DFT results

crystal  space group  system  functional  remark  result
RuIr5  P4/mmm  (110) surface, 7.6 Å film  mBEEF  -  work function φ 5.65 eV
LaCuO3  R-3c  F substituting for O, 1 in 24  PBEsol  doubtful  ΔE_sub -1.55 eV
Ca3Cu4Ga4  I-43m, #217  substitutional Zn impurity at the Cu site (Zn_Cu), 1 of 16 replaced  HSE06  -  ΔE_sub 0.03 eV
Ti5TaN6  C2/m, #12  -  r2SCAN  -  average DOS within approximately ±0.4 eV of the Fermi level 0.435 states/eV per atom
SrPtCuAs2  P4/nmm, #129  neutral Cu interstitial (Cu_i), supercell size: 30 atoms  r2SCAN  -  maximum host-atom displacement 0.420 angstrom
AgSnSb  P3m1, #156  -  HISS  -  average DOS within approximately ±0.4 eV of the Fermi level 0.344 states/eV per atom
VIr2Al8  Immm  (001) surface, 11.1 Å film  TM  -  work function φ 4.66 eV
Fr3RbCu4  Pmmm, #47  -  PBEsol  -  volume per atom 35.9 Å³ per atom
Ba2NiSbO6  I4/mmm  Rb substituting for Ba, 1 in 6  optB88-vdW  doubtful: the average over energy may be far from the value at the Fermi level itself, and can even change the other way  average DOS within approximately ±0.4 eV of the Fermi level 0.593 states/eV per atom
CaNi3O4  Pm-3n, #223  neutral Ni vacancy (V_Ni), supercell size: 32 atoms  r2SCAN  -  average outward movement of the atoms coordinating the defect site 0.150 angstrom; maximum host-atom displacement 0.150 angstrom
Ruddlesden-Popper K3Ni2F7  -  substitutional O impurity at the F site (O_F) (site 3 of 3), 1 of 14 replaced  r2SCAN  not the ground state  lattice parameter along the a axis 3.982 angstrom; unit cell dimension c 21.12 angstrom; avg. dopant–NN distance (2 neighbors) 1.876 angstrom; ΔV/V (per-atom volumes) -0.761 %
Sr2CuO2ClI(1 0 0)  I4mm, #107  t_film = 9.9 Å  BEEF-vdW  -  work function φ 4.68 eV